Computed values

Crystal & Symmetry & Theory & Volume [Å3/atom] \\
\hline
HfTiTl2 & I4/mmm & r2SCAN meta-GGA & 21.0 \\
NiCuAl3 & P-3m1 & r2SCAN meta-GGA & 14.1 \\
HfTiO4 & I41/a & r2SCAN meta-GGA & 10.6 \\
BaTa6Re4As4 & P4/mmm & r²SCAN+rVV10 & 19.2 \\
Rh2Te2O6(TeO3) & Cc & r2SCAN meta-GGA & 12.9 \\
Si2O(BO3)2 & R-3 & r2SCAN meta-GGA & 13.2 \\
KNaLa2V2O8 & P4/nmm & r2SCAN meta-GGA & 13.3 \\
LaSmGaAlO6 & Pc & r2SCAN meta-GGA & 11.1 \\
Zn3Re4Si5O6N10 & R3m & DFT (PBEsol) & 9.7 \\
Ti5Nb3B8C4 & R-3m & r2SCAN meta-GGA & 9.5 \\
CaSb3S3Br5 & Pm & r²SCAN+rVV10 & 27.5 \\
Ga2Ge2AsTe & R3m & r²SCAN+rVV10 & 25.1 \\